Q: What does r2SCAN give for InBaSi (space group Imma)?
A: The smallest silicon–silicon separation d_min is 2.42 angstrom, the minimum In–Si interatomic distance is 2.68 angstrom and the minimum Ba–Si interatomic distance is 3.51 angstrom.

Q: What does r2SCAN give for CeRa2O4 (space group Pbam)?
A: The minimum Ce–O interatomic distance is 2.19 angstrom and the minimum Ra–O interatomic distance is 2.76 angstrom.